crystal, symmetry, system, functional, result, experiment
W2Te3Se, Pmn21, -, r2SCAN+rVV10, crystal density 9.14 g/cm³; formation energy ΔEcp relative to the most competing phases 53 meV atom⁻¹; cohesive energy (E_coh) 4.69 eV/atom; N(EF) 0.10 per eV per atom, -
Ruddlesden-Popper Ni2K3F7, -, -, r2SCAN, crystal density 3.64 g/cm³; formation energy ΔEcp relative to the most competing phases -1 meV atom⁻¹; cohesive energy (E_coh) 4.20 eV/atom, -
orthoferrite FeSmO3, Pnma, -, r2SCAN, crystal density 7.26 g/cm³; formation energy ΔEcp relative to the most competing phases -15 meV atom⁻¹, "density 7.239 g/cm³ (single crystal, X-ray density, X-ray diffraction)"
CrV2O7, P-1, -, r2SCAN, crystal density 2.77 g/cm³; formation energy ΔEcp relative to the most competing phases 41 meV atom⁻¹; cohesive energy (E_coh) 5.62 eV/atom, -
V4AsCl5, C2/m, -, r2SCAN, crystal density 3.68 g/cm³; formation energy ΔEcp relative to the most competing phases 149 meV atom⁻¹; cohesive energy (E_coh) 4.10 eV/atom, -
Tl2Ba2Se3 (thallium barium selenide), R-3m, -, r2SCAN+rVV10, crystal density 6.41 g/cm³; formation energy ΔEcp relative to the most competing phases 2 meV atom⁻¹; cohesive energy (E_coh) 4.01 eV/atom, -
ZrTe3 (zirconium telluride), P2_1/m, -, PBE, crystal density 6.36 g/cm³; formation energy ΔEcp relative to the most competing phases -4 meV atom⁻¹; cohesive energy (E_coh) 4.07 eV/atom; N(EF) 0.33 per eV per atom, "density 6970 kg/m³, or 6.97 g/cm³"
ZnIn2Te4, I-4, -, r2SCAN+rVV10, crystal density 5.72 g/cm³; formation energy ΔEcp relative to the most competing phases -25 meV atom⁻¹; cohesive energy (E_coh) 2.90 eV/atom, density 5.8 g/cm³
FeScO3, Pnma, -, r2SCAN+rVV10, crystal density 4.50 g/cm³; cohesive energy (E_coh) 6.33 eV/atom, -
LuScO3 (lutetium scandium oxide), R-3, -, PBE, crystal density 6.91 g/cm³; cohesive energy (E_coh) 7.02 eV/atom, -
GdAu6Si2, I4/mmm, -, PBE, crystal density 13.85 g/cm³; formation energy ΔEcp relative to the most competing phases 4 meV atom⁻¹; cohesive energy (E_coh) 3.82 eV/atom; N(EF) 0.32 per eV per atom, -
Li5V3O8, C2/c, -, r2SCAN+U, crystal density 3.83 g/cm³; formation energy ΔEcp relative to the most competing phases 32 meV atom⁻¹, -
Zr-Pt-Al compound ZrPtAl, Pnma, -, r2SCAN, crystal density 9.79 g/cm³; formation energy ΔEcp relative to the most competing phases 9 meV atom⁻¹; cohesive energy (E_coh) 6.12 eV/atom; N(EF) 0.50 per eV per atom, -
IrSCl, P6_3mc, -, r2SCAN+rVV10, crystal density 7.44 g/cm³; formation energy ΔEcp relative to the most competing phases 44 meV atom⁻¹; cohesive energy (E_coh) 4.58 eV/atom, -
Sr2Bi2Te5 (strontium bismuth telluride), P-3m1, -, r2SCAN+rVV10, crystal density 6.32 g/cm³; formation energy ΔEcp relative to the most competing phases 36 meV atom⁻¹; cohesive energy (E_coh) 3.41 eV/atom, -
SiH3Br, Cmc2_1, -, rev-vdW-DF2, crystal density 2.14 g/cm³; formation energy ΔEcp relative to the most competing phases 4 meV atom⁻¹, -
Ni2SiO4, Cmmm, -, r2SCAN+U+rVV10, crystal density 5.15 g/cm³; formation energy ΔEcp relative to the most competing phases 93 meV atom⁻¹, "Ni2SiO4 (olivine, Pnma): density 4.917 g/cm³ (298 K, X-ray diffraction)"
Ba2Ca3Cu4HgO10, P4/mmm, -, r2SCAN, crystal density 5.91 g/cm³; formation energy ΔEcp relative to the most competing phases 2 meV atom⁻¹; cohesive energy (E_coh) 4.67 eV/atom, -
Rb3TlO3, P-1, -, PBE, crystal density 4.95 g/cm³; cohesive energy (E_coh) 3.01 eV/atom, -
Li11Co2N7, P1, -, r2SCAN, crystal density 2.58 g/cm³; cohesive energy (E_coh) 3.40 eV/atom, -
MnV2O7, P-1, -, r2SCAN+U, crystal density 2.83 g/cm³; formation energy ΔEcp relative to the most competing phases 34 meV atom⁻¹, -
Ca-Eu-Ni compound CaEu3Ni4, Pmm2, -, r2SCAN, crystal density 6.78 g/cm³; formation energy ΔEcp relative to the most competing phases 44 meV atom⁻¹; cohesive energy (E_coh) 3.50 eV/atom; N(EF) 0.92 per eV per atom, -
CuNiO2H2F2, Fdd2, -, r2SCAN, crystal density 4.69 g/cm³; formation energy ΔEcp relative to the most competing phases 12 meV atom⁻¹; cohesive energy (E_coh) 4.01 eV/atom, -
Sm-Tl compound SmTl, Pm-3m, -, PBE, crystal density 10.23 g/cm³; formation energy ΔEcp relative to the most competing phases -33 meV atom⁻¹; N(EF) 0.71 per eV per atom, -
YNi2Ge, P63/mmc, -, r2SCAN, crystal density 7.15 g/cm³; formation energy ΔEcp relative to the most competing phases 54 meV atom⁻¹; cohesive energy (E_coh) 4.93 eV/atom; N(EF) 0.59 per eV per atom, -
S2O2Cl5, R3, NM calculation, r2SCAN+D4, crystal density 2.07 g/cm³, -
KReCl6 (potassium rhenium chloride), P4_2/m, -, r2SCAN, crystal density 3.21 g/cm³; formation energy ΔEcp relative to the most competing phases 42 meV atom⁻¹; cohesive energy (E_coh) 3.19 eV/atom; N(EF) 0.50 per eV per atom, -
CsAu4Sb2 (cesium gold antimonide), R-3m, -, r2SCAN+rVV10, crystal density 10.50 g/cm³; cohesive energy (E_coh) 3.27 eV/atom; N(EF) 0.263 per eV per atom, -
In2ZrBr6 (indium zirconium bromide), Fm-3m, -, r2SCAN+rVV10, crystal density 4.68 g/cm³; formation energy ΔEcp relative to the most competing phases 20 meV atom⁻¹; cohesive energy (E_coh) 3.46 eV/atom, -
δ-TiU2, -, -, PBE, crystal density 15.66 g/cm³; formation energy ΔEcp relative to the most competing phases -78 meV atom⁻¹; cohesive energy (E_coh) 6.02 eV/atom; N(EF) 1.70 per eV per atom, density 15.22 g/cm³
BaGdFe2O5 (barium gadolinium iron oxide), Pmma, -, r2SCAN+U, crystal density 6.78 g/cm³; formation energy ΔEcp relative to the most competing phases 10 meV atom⁻¹, -
MnNb2S4 (manganese niobium sulfide), C2, -, r2SCAN+rVV10, crystal density 4.61 g/cm³; formation energy ΔEcp relative to the most competing phases 191 meV atom⁻¹; cohesive energy (E_coh) 5.32 eV/atom; N(EF) 0.22 per eV per atom, "Mn0.5NbS2 (alloy, hexagonal): density 4.71 g/cm³"